Computed values

At the SevenNet-0 (machine-learned potential) level, MgMnMo2N4 (P-3m1) shows an energy of formation of -0.60 eV/atom.
At the optB86b-vdW level, ZnSnAsP (Cc) shows a calculated band gap of 0.30 eV.